SevenNet-l3i5 (machine-learned potential) gives MgZrPd2 (P4/mmm, tetragonal) an elastic constant C44 of 32.53 GPa and a Poisson's ratio (Hill average) of 0.426.
PET-OMat-S (machine-learned potential) predicts that In7N2P4As (R3m, rhombohedral) has an elastic constant C44 of 26.04 GPa, a Poisson's ratio (Hill average) of 0.299, a Vickers hardness (empirical estimate) of 4.465 GPa, a longitudinal speed of sound in a polycrystal of 4.477 km/s, a transverse speed of sound in a polycrystal of 2.397 km/s and an elastic Debye temperature of 277.3 K.
GGA-PBEsol predicts that CuCd2GaSe4 (I-4, tetragonal) has an elastic constant C44 of 29.96 GPa, a Poisson's ratio (Hill average) of 0.343, a longitudinal speed of sound in a polycrystal of 3.945 km/s, a transverse speed of sound in a polycrystal of 1.930 km/s and an elastic Debye temperature of 222.0 K.
rVV10 predicts that Ge3SeS5 (P3m1) has an elastic constant C44 of 8.85 GPa and a Poisson's ratio (Hill average) of 0.288.
GGA-PBEsol gives NaScRuH6 (F-43m, cubic) an elastic constant C44 of 49.83 GPa, a Poisson's ratio (Hill average) of 0.226, a longitudinal speed of sound in a polycrystal of 6.143 km/s, a transverse speed of sound in a polycrystal of 3.653 km/s and an elastic Debye temperature of 595.1 K.
PET-OMat-S (machine-learned potential) gives Ti6CN5 (R32, rhombohedral) an elastic constant C44 of 81.92 GPa, a Poisson's ratio (Hill average) of 0.256, a longitudinal speed of sound in a polycrystal of 9.249 km/s, a transverse speed of sound in a polycrystal of 5.299 km/s and an elastic Debye temperature of 813.8 K.
PET-MAD-S 1.6 (machine-learned potential) gives Ca4GaSb (P4/mmm, tetragonal) an elastic constant C44 of 14.22 GPa, a Poisson's ratio (Hill average) of 0.275, a longitudinal speed of sound in a polycrystal of 4.355 km/s, a transverse speed of sound in a polycrystal of 2.428 km/s and an elastic Debye temperature of 249.0 K.
PET-MAD-S 1.6 (machine-learned potential) predicts that ordered In0.5Al0.5P0.125As0.875 (R3m, rhombohedral) has an elastic constant C44 of 28.30 GPa, a Poisson's ratio (Hill average) of 0.285, a Vickers hardness (empirical estimate) of 4.796 GPa, a longitudinal speed of sound in a polycrystal of 4.786 km/s, a transverse speed of sound in a polycrystal of 2.624 km/s and an elastic Debye temperature of 296.9 K.
PET-OMat-S (machine-learned potential) gives MgLu2SiO6 (R-3, rhombohedral) an elastic constant C44 of 64.82 GPa, a Poisson's ratio (Hill average) of 0.257, a longitudinal speed of sound in a polycrystal of 5.565 km/s, a transverse speed of sound in a polycrystal of 3.184 km/s and an elastic Debye temperature of 482.8 K.
SevenNet-l3i5 (machine-learned potential) gives InAsO4 (I41/a, tetragonal) an elastic constant C44 of 27.36 GPa, a Poisson's ratio (Hill average) of 0.362, a longitudinal speed of sound in a polycrystal of 5.623 km/s, a transverse speed of sound in a polycrystal of 2.612 km/s and an elastic Debye temperature of 389.4 K.
PET-MAD-S 1.6+D3(BJ) (machine-learned potential) predicts that BaLuO2Cl (P4mm, tetragonal) has an elastic constant C44 of 12.43 GPa, a Poisson's ratio (Hill average) of 0.327, a longitudinal speed of sound in a polycrystal of 3.738 km/s, a transverse speed of sound in a polycrystal of 1.895 km/s and an elastic Debye temperature of 225.8 K.
PET-MAD-S 1.6+D3(BJ) (machine-learned potential) predicts that InGa4BP6 (P3m1, trigonal) has an elastic constant C44 of 44.39 GPa, a Poisson's ratio (Hill average) of 0.260, a Vickers hardness (empirical estimate) of 7.537 GPa, a longitudinal speed of sound in a polycrystal of 6.037 km/s, a transverse speed of sound in a polycrystal of 3.437 km/s and an elastic Debye temperature of 423.8 K.